KY2MnO5 (space group Immm) | r2SCAN+U | largest atomic moment 3.19 μB | magnetisation 0.00 T | lead of parallel spins over the best other order -67 meV per magnetic atom
Li2PdSn (space group F-43m) | DFT (PBE) | theoretical band gap 0.00 eV
Na2Ge3O6 (space group R-3) | DFT (r2SCAN) | formation energy -1.74 eV per atom
NaRaSeF (space group R-3m) | hybrid DFT (HSE06) | magnetic moment 0.00 μB per atom